Au2TlP (I-42d); r2SCAN+rVV10; electron effective mass m*: 0.23 m_e
C18H34MnN4O14 (P-1); r2SCAN+rVV10 shifted to the HSE06 gap; static refractive index n(0): 1.60; high-frequency dielectric constant ε$_{∞}$: 2.57; 589 nm refractive index: 1.62; birefringence Δn at long wavelengths: 0.247; birefringence (λ = 589 nm): 0.269; V-number: 39